Calculated properties

formula  space group  case  functional  remark  result
reduced-density amorphous InGaZnO4 (ρ = 5.53 g cm⁻³)  -  In atom (bonded to 6 O; to 5 O without the defect; 3.98 Å from the defect) at an O vacancy holding one H (charge -1; as H on metal; the missing O was bonded to 1 In and 2 Zn; nearest metals Zn at 1.2 Å, In at 1.9 Å, Zn at 2.1 Å, Ga at 3.1 Å and Zn at 3.7 Å)  r²SCAN  not checked against measurements; a learned potential made the glass; metals trap two of the electrons, and in HSE06 such forms are almost never as stable as charge +1; includes a lasting rearrangement of the glass; without the cell's charged background, about 0.2 eV higher per unit of positive charge; with the core hole its sign may differ  initial-state In 1s binding energy relative to the average for indium in the defect-free film -0.23 eV; initial-state ΔBE(In 1s) vs. the same atom without the defect -0.44 eV
tetragonal GeO2  -  Ti_{Ge}, in its lowest form at each charge  DD-r²SCAN  not checked against measurements  trap level E_t − E_v (0/-) 4.15 eV; dε(0/-1)/dP, referenced to the VBM 17 meV/GPa; d[E_C − ε(0/-1)]/dP 35 meV/GPa
amorphous Si2N2O with 1.7 NH2, 3.4 OH and 3.4 NH per nm²  -  reaction O-H* + B2H6 → O-BH2* + BH3* + H2 (with further changes of bonds), 1.18 nm² cell  optB88-vdW//r²SCAN+rVV10  not checked against measurements; its edge-sharing tetrahedra may be unusually reactive; one patch of a glass that a learned potential made; other bonds change too; the gaseous product is hardly bound there; the slab has a lower form  energy change of reaction from isolated reactants to adsorbed products -0.37 eV
quartz (SiO2)  P3221  Tc_{Si}, charge +2, spin 1/2, about C2 symmetry, nucleus: Tc with 4 O at 1.74 to 1.75 Å, part of the defect and with the most spin  DD-PBE0 on HSE06 geometries  transition-metal guests' couplings missed their lab check; the orbital term is left out, and may be large  axial ⁹⁹Tc hyperfine coupling b (A∥ = a + 2b) 113 MHz
gas-phase dissociative ionization e⁻ + HfMeF2 → HfF2⁺ + CH3 + 2 e⁻  -  -  PBE0-D3(BJ)//ωB97X-D3(BJ)  not checked against measurements  thermochemical threshold E_th(0 K) 10.68 eV
anion-doped polar o-HfO2 with 6.25% of the anion sites occupied by N and 3.12% of the O sites vacant as charge compensation  -  stress-free, Hf32O58N4 cell, uniform polarization reversal with oxygen crossing the cation planes, through Pbcm  r²SCAN  not checked against measurements  ferroelectric switching energy barrier 204.3 meV per formula unit; energy of the polarization-reversed state with respect to the starting state, for a fixed dopant arrangement 18.5 meV per formula unit; switched charge density along c divided by two (P_s) 76.9 μC/cm2
gas-phase ion-pair formation e⁻ + AlMe(NEtMe) → Al(NEtMe)⁺ + CH3⁻ + e⁻  -  -  PBE0-D3(BJ)//ωB97X-D3(BJ)  not checked against measurements  thermochemical threshold E_th(0 K) 9.40 eV
single Na atom on suspended single-layer 1H-MoTe2 with one V_Te in the top face  -  -  HSE06+rVV10 on r²SCAN+rVV10 geometries  the same calculation in r2SCAN+rVV10 missed its lab check  depth of the deepest binding site below the free-atom energy (positive if bound) 2.52 eV; E_TS − E_free atom for penetration through the sheet 1.11 eV; energy at the global minimum site vs. adatom on the pristine sheet -1.35 eV; transition-state energy for passing through the sheet, relative to an adatom on the pristine sheet 2.28 eV
Zr3Cu4Si4  Immm  r2SCAN structure, axes a < b < c  r²SCAN  -  G/A (ballistic) across (111) 0.395 ×10¹⁵ S/m²
gaseous Ta(NEt2)  -  name: (diethylamido)tantalum  ωB97M-V//ωB97X-D3(BJ)  -  spin multiplicity of the ground state 3
Mo(110), with half a layer of O in threefold hollows (2×1)  -  surface Mo atom (bonded to O, H and 10 Mo; 1.2 Å below the adsorbate-free surface's top heavy atom; one of 2 alike) beside reacted SiH4 (split into SiH3 (on O) and H (on Mo)), coverage 0.89 per nm²  r²SCAN+rVV10  other products may be lower  molybdenum–oxygen bond length 2.05 Å; molybdenum–hydrogen bond length 2.13 Å; Mo-Mo bond length (min) 2.60 Å; Mo-Mo bond length (max) 3.21 Å
gas-phase dissociative ionization e⁻ + SiH2F(NsBu2) → SiH2(NsBu2)⁺ + F + 2 e⁻  -  -  B2GP-PLYP-D3(BJ)//ωB97X-D3(BJ)  not checked against measurements  thermochemical threshold E_th(0 K) 12.48 eV